Simulation summary

compound, symmetry, method, remark, energy of formation [eV/atom]
orthorhombic TiHfSiGe, "Pmm2, No. 25", MACE-MPA-0 (machine-learned potential), doubtful, -0.46